First-principles data

Calculations on Ti4S5Te3 (P3m1) with DFT-LDA yield a computed E_gap of 0.00 eV.

Calculations on PdF2-type NiF2 (Pa-3) (spins up-up-down-down) with HSE06 hybrid DFT yield a computed E_gap of 5.90 eV. As measured, NiF2 (P42/mnm) has a band gap of 9.0 eV.

With MS1, we obtain for HfZrS3 (C2/m) (+2.4% uniaxial strain along [100], other dimensions held) a computed E_gap of 0.00 eV.

With HSE06 hybrid DFT, we obtain for SrIn4As2 (C2/m) a computed E_gap of 0.00 eV.

With r²SCAN+SOC, we obtain for SrMgAg5 (I-4m2) a computed E_gap of 0.00 eV.

With AM05, we obtain for tetragonal strontium tungsten oxide (-3.6% biaxial strain in the (110) plane, other dimensions held) a computed E_gap of 4.38 eV.

Calculations on WNiP (P-62m) (-3.6% uniaxial strain along [0001], other dimensions held) with r2SCAN meta-GGA yield a computed E_gap of 0.00 eV.

With r²SCAN+SOC, we obtain for TiGa3 (Pm-3m) (on the lattice of TiAl3) a computed E_gap of 0.00 eV. When unstrained TiGa3 (tetragonal, I4/mmm) is measured, the band gap is 0 eV (a metal, no gap).